First-principles data

When Hf4BeB7 (P-6m2) (spin-orbit: if heavy) is calculated with the bands' velocities (r²SCAN, with PBEsol's spin-orbit correction), the ωp (r2SCAN + SOC correction, if any) is 5.09 eV.
When tetragonal Li5Sc4MoIr4AuSn5 (I-4, #82) is calculated with r²SCANh, the calculated energy gap is 1.21 eV.
When rhombohedral HgIn (R-3m, #166) is calculated with r²SCAN+rVV10, the E_f is -0.03 eV atom⁻¹.
When orthorhombic MgTiRuS4 (Imma, #74) is calculated with r²SCAN, the B0 is 89 GPa.
We ran G₀W₀@r²SCAN, before the exciton on tetragonal PdTc2O8 (P-4, #81) and found that its calculated G₀W₀ quasiparticle gap (excitonic effects neglected) is 3.00 eV.
We ran r²SCAN on hexagonal SrCaGa4(10-11) (P6/mmm, #191) and found that its γ_surf is 0.98 J m⁻².
When trigonal Mo2Re (P-3m1, #164) (spin-orbit: if heavy) is calculated with Eliashberg theory (on r²SCAN's linear response, with PBEsol's spin-orbit correction), the clean-limit coherence length (r2SCAN, with any SOC correction) is 32 nm, the relative spread of the superconducting gap over the Fermi surface (r2SCAN, with any SOC correction) is 36 % and the electron–phonon coupling constant times mean square phonon energy (r2SCAN, including any spin–orbit correction) is 391 meV².
When Zn2Ge5N8 (P21/m) is calculated with r²SCAN, the E_f is -0.17 eV atom⁻¹.
We ran PBEsol on tetragonal Mg6Rh3Sn (P4/mmm, #123) and found that its ρ(300 K) for 8 nm × 8 nm wire is 24.6 μΩ-cm.
When rhombohedral ZrTi6N7(3-2-12) (R-3, #148) is calculated with r²SCAN, the vacuum work function is 2.61 eV.
When hexagonal TaC(10-11) (P63/mmc, #194) is calculated with PBEsol, the γ_surf is 3.17 J m⁻². Measurements on TaC (phase not stated) find a mean surface energy of 1.29 J/m² (1373 K).
We ran r²SCAN+rVV10, harmonic on Tl2GeTe4 (Pnma) (element: Tl) and found that its lowest optical phonon frequency ω_opt(Γ) in r2SCAN (< 0 if imaginary) is 11 1/cm, its highest Γ-point phonon frequency without LO-TO splitting (r2SCAN) is 233 1/cm, its lowest r2SCAN vibrational frequency among modes that double the unit cell (negative for an imaginary mode) is 11 1/cm, its largest-magnitude imaginary frequency in the r2SCAN phonon spectrum (shown as negative, 0 if none) is 0 1/cm, its maximum phonon frequency (r2SCAN) is 233 1/cm and its average phonon frequency ⟨ω⟩ calculated with r2SCAN is 83 1/cm.
When tetragonal CsCuHg5As4Se12 (I-4, #82) is calculated with r²SCAN+rVV10, the volume is 28.0 Å3/atom.
When rhombohedral BaHfF6 (R-3, #148) is calculated with r²SCAN, the calculated energy gap is 8.24 eV.
We ran a fit to the RPA's screening (on r²SCAN's bands) on orthorhombic ScBO3 (Cmcm, #63) and found that its inverse screening length μ is 1.45 Å⁻¹.
We ran r²SCAN, at 300 K with vibrations on tetragonal Na5Tb4Si4O16F (I-4, #82) and found that its r2SCAN volume at room temperature including vibrational effects is 12.27 Å3/atom.
We ran PBEsol on trigonal La7Mg2N8 (P-3m1, #164) and found that its B0 is 125 GPa.
We ran HSE06 on Zn3N2 (C2/m) and found that its magnetic moment per atom is 0.00 μB/atom.
When chalcopyrite MgSiAs2(102) is calculated with r²SCAN, the γ_surf is 0.75 J m⁻².
When rhombohedral RbPrO2 (R-3m, #166) is calculated with HSE06 (remark: 4f levels left out), the calculated minimum direct energy gap is 4.81 eV.
When rhombohedral HgCd3Se8(2-1-13) (R-3, #148) is calculated with r²SCAN+rVV10, the γ_surf is 0.49 J m⁻².
When cubic CaMn3O4 (Pm-3m, #221) is calculated with r²SCAN+U, the maximum local magnetic moment is 4.29 μB, the saturation magnetisation μ_0M_s is 0.00 T and the magnetic energy difference ΔE = E_other − EFM (lowest-energy other order) is -49 meV per magnetic atom.
When tetragonal Zn2Sn5As8 (P-42m, #111) is calculated with r²SCAN+rVV10, the volume is 26.2 Å3/atom.
When triclinic K3GeBS5 (P-1, #2) is calculated with HSE06, the calculated minimum direct energy gap is 3.71 eV.